DFT results

- trigonal LaCrTeO₆ (P3̄1c, no. 163): r²SCAN+U rigidity modulus 60 GPa, Young modulus 158 GPa
- FeGa (P4/mmm), (101) surface: r2SCAN (remark: on (101), nearest to Fe) dissociative adsorption barrier of gas-phase H₂ (r2SCAN) 0.08 eV
- monoclinic YAsO₃ (P2₁/m, no. 11): r2SCAN density 5.60 g/cm3, energy relative to competing phases 88 meV per atom, atomisation energy per atom 5.68 eV per atom
- ZrMo2O8 (P-3m1): r²SCAN+rVV10 lowest optical phonon frequency at Γ 19 cm⁻¹, highest Γ-point phonon frequency including LO–TO splitting 1017 cm⁻¹, total (electronic + ionic) dielectric constant normal to the layers 6.43
- rhombohedral La₃ScAl₈ (R3m, no. 160): r2SCAN mean formation energy of a set of vacancies 1.32 eV
- cubic La₄Zn₂N (Fd3̄m, no. 227): r2SCAN rigidity modulus 20 GPa, Young modulus 53 GPa
- chalcopyrite AgAlTe₂: r2SCAN density 5.27 g/cm3, energy relative to competing phases -49 meV per atom, atomisation energy per atom 3.19 eV per atom
- orthorhombic MgZr₂O₅ (Cmcm, no. 63): G0W0 with the Bethe-Salpeter equation (from r²SCAN) (remark: estimated for the indirect exciton, with the direct one at 6.01 eV) theoretical G0W0+BSE optical gap 5.89 eV
- monoclinic Ca₂FeReO₆ (P2₁/c, no. 14): r2SCAN rigidity modulus 75 GPa, Young modulus 196 GPa
- trigonal MgBe₄Te₅ (P3m1, no. 156): r²SCAN+rVV10 static relative permittivity ε_r screening a point charge 8.2
- Y₃Ga₅O₁₂ garnet, point defect Fᵢ: the study of a defect (r²SCAN, against HSE06's band edges) defect formation energy at mid-gap under the most favorable growth conditions 2.83 eV, E_f(F_i) at E_F = E_VBM + E_g/2 with μ_F at its elemental value -0.33 eV
- In2Si2O7 (C2/m): G₀W₀@r²SCAN theoretical G0W0 band gap 5.71 eV
- triclinic MnFe₄Ga(011̄) surface (P1̄, no. 2): r2SCAN work function Φ 4.20 eV
- As4Se3 (R-3m): r²SCAN+rVV10 formation enthalpy -0.06 eV per atom
- LaCuW2O8 (P-1): DD-RSH-CAM with spin-orbit coupling theoretical electronic band gap 4.36 eV
- BaHfS3 (Pnma): HSE06 theoretical E_g^dir 2.04 eV